DFT results

| compound | symmetry | case | theory | remark | result | experiment |
|---|---|---|---|---|---|---|
| rhombohedral YInSe3 | R3m, rhombohedral | - | r2SCAN+D3(BJ) | - | lattice parameter a 4.138 Å; lattice parameter c 28.94 Å; mass density 5.113 g/cm3; nearest-neighbor distance averaged over all atoms 2.652 Å | - |
| tetragonal Cr2N (dichromium nitride) | I41/amd, tetragonal | - | PBEsol+DMFT | - | largest long-lived d-shell local moment in the paramagnetic state 0.513 μ_B; largest instantaneous d-shell moment m_inst 2.054 μ_B; quasiparticle mass renormalization 1.629 | - |
| tetragonal Ni4BSi | P4/mmm, tetragonal | - | PBEsol+DMFT | - | largest long-lived d-shell local moment in the paramagnetic state 0.024 μ_B; largest instantaneous d-shell moment m_inst 1.014 μ_B; quasiparticle mass renormalization 1.209 | - |
| MgB2S4 | I4/m | - | SevenNet-l3i5 (machine-learned potential) | without LO-TO splitting | highest Γ-point phonon frequency 700 cm-1 | - |
| cubic Zn7Al | Fm-3m, cubic | - | PBEsol | - | formation energy per atom 0.0 eV atom⁻¹ | - |
| cubic TbPt4Au | F-43m, cubic | - | PET-OMat-S (machine-learned potential) | - | Voigt–Reuss–Hill shear modulus 59.29 GPa; polycrystalline Young's modulus (Hill) 159.7 GPa; elastic stiffness c11 235.8 GPa; elastic stiffness c12 141.8 GPa; elastic stiffness c44 69.28 GPa; Hill-averaged Poisson ratio 0.346 | - |
| orthorhombic In2SnS | Pmm2, orthorhombic | - | PBEsol | - | ΔE relative to the I-42d configuration 53.03 meV/atom | - |
| LuNi4Ga2Al | R-3m | -1% biaxial strain in the (10-10) plane | HSE06 | - | V/N 14 A^3/atom | - |
| monoclinic Ba2SrCdTe4 | P2/m, monoclinic | - | WC | - | computed band gap 0.7 eV | - |
| monoclinic V2Cr2C3 | C2/m, monoclinic | - | PBEsol | - | V/N 10 A^3/atom | - |
| monoclinic I2Br | C2, monoclinic | - | HSE06+D3 | doubtful: it relaxed to a cell whose proportions differ from the given one's by over 8% | V/N 46 A^3/atom | - |
| Zn2CrS4 | Aem2 | - | rev-vdW-DF2 | - | mass density 3.535 g/cm3; nearest-neighbor distance averaged over all atoms 2.238 Å; lattice parameter a 7.821 Å; lattice constant b 7.739 Å; lattice parameter c 9.655 Å | - |
| trigonal Cr4ZrSe8 | P-3m1, trigonal | - | PBEsol | - | magnetic moment per atom 0.8 μB/atom | - |
| RuAl2 | Fm-3m | on the lattice of PtAl2 | PBEsol | - | incompressibility 113 GPa | - |
| n-butane (C4H10) | - | at 3 GPa | HISS | doubtful | hole eff. mass (directional harmonic avg.) 4.786 m_0 | - |
| stillwellite-type lead borophosphate | - | biaxial ε_∥ = +1.2%, (10-10) plane | LDA | - | computed E_g^dir 4.379 eV | - |
| monoclinic Zn2Al2SiGeO8F2 | C2, monoclinic | - | HSE06 | - | average distance from the Zn site to its 7 nearest neighbors 2.374 Å | - |
| orthorhombic AgCu2AsS4 | Pmn21, orthorhombic | - | B1WC | - | computed band gap 1.2 eV | - |
| monoclinic NbWCN | Pm, monoclinic | biaxial ε_∥ = -0.5%, (001) plane | PET-MAD-S 1.6 (machine-learned potential) | - | V/N 13 A^3/atom | - |
| PdSiS2Te | C2/m | - | r2SCAN+rVV10 | - | average distance from the Si site to its 3 nearest neighbors 2.155 Å | - |
| monoclinic Hf3VMoC5 | Cm, monoclinic | cell parameters taken from Ti3VMoC5 | r²SCAN | - | nearest-neighbor distance averaged over all atoms 2.098 Å; average distance from the Hf site to its 6 nearest neighbors 2.162 Å | - |
| t-hafnium oxide | - | - | HSE06 | - | lattice parameter a 3.576 Å; lattice parameter c 5.185 Å; mass density 10.54 g/cm3; nearest-neighbor distance averaged over all atoms 2.064 Å | HfO2 (phase not stated): density = 10 g/cm³ |
| TaWIr6 | P-6m2 | - | optB88-vdW | doubtful: it includes the strain energy of another functional's geometry | formation energy per atom -0.5 eV atom⁻¹ | - |
| orthorhombic TaGe2 (tantalum digermanide) | Pnma, orthorhombic | - | r²SCAN | - | density of states within about 0.4 eV of the Fermi energy 0.430 states/eV per atom | - |
| tetragonal RuPtCoAl3 | P4mm, tetragonal | biaxial ε_∥ = +3%, (001) plane | PET-OMat-S (machine-learned potential) | - | strain energy per atom 23.48 meV/atom; mean in-plane normal stress in the tension-positive convention 9.180 GPa | - |
| CeCu2Sn2 | I4/mmm | - | HSE06 | - | V/N 22 A^3/atom | - |
| Ag2HfSe3 | Cmc21 | - | revM11 | - | computed band gap 5.8 eV | - |
| monoclinic Ba2Ge2AsP3 | C2, monoclinic | +0.8% strain applied along the [001] axis | PET-OMat-S (machine-learned potential) | - | V/N 27 A^3/atom | - |
| orthorhombic ordered SnSe0.5S1.5 | Pmc21, orthorhombic | - | r²SCAN | - | mass density 4.859 g/cm3; nearest-neighbor distance averaged over all atoms 2.413 Å; lattice parameter a 7.394 Å; lattice constant b 6.214 Å; lattice parameter c 6.138 Å; average distance from the Sn site to its 8 nearest neighbors 3.071 Å | - |
| triclinic SrCaPdNiAs4 | P1, triclinic | +1% strain applied along the [100] axis | vdW-DF-cx | - | computed band gap 0.0 eV | - |
| cubic MnCo7 | Fm-3m, cubic | biaxial ε_∥ = -1%, (110) plane | PBEsol | - | V/N 10 A^3/atom | - |
| VMoPt14 | Imm2 | - | HSE06 | - | computed band gap 0.0 eV | - |